PET-OMat-S (machine-learned potential) run on TaWAs2 [Pmc21, #26], superlattice with a 1 + 1 repeat finished: volume = 17.3 Å³/atom
EAM (force field) run on Ag4PtAu [P-3m1], 4 + 4 superlattice finished: volume = 16.3 Å³/atom
HSE06 run on SnMgSeTe [P63mc, #186] finished: volume = 31.7 Å³/atom
HSE06 run on ScSF [P4/nmm, #129] finished: volume = 13.7 Å³/atom
PET-OMat-S (machine-learned potential) run on TiPtSi [Pnma, #62] finished: volume = 15.0 Å³/atom
r2SCAN+D3(BJ) run on MnCrS4 [P-6m2], 1 + 1 superlattice (remark: doubtful) finished: volume = 16.7 Å³/atom
PET-OMat-S (machine-learned potential) run on PdPtNi2Ge2 [P21/m], 2 + 2 superlattice finished: volume = 13.9 Å³/atom
vdW-DF run on LaCoInGaBi [Pmmm], 1 + 1 superlattice finished: volume = 26.5 Å³/atom
r2SCAN run on ordered Ba0.5Sr0.5NiZnSiGe [C222, #21], superlattice with a 1 + 1 repeat finished: volume = 19.1 Å³/atom
PET-OMAD-S (machine-learned potential) run on Mg2YAg [F-43m, #216] finished: volume = 21.7 Å³/atom
PBEsol run on Ir3SiGe [P2/m, #10], superlattice with a 1 + 1 repeat finished: volume = 14.6 Å³/atom
r2SCAN run on ordered Mo1.5W1.5Ge [R32, #155], superlattice with a 1 + 1 repeat finished: volume = 15.2 Å³/atom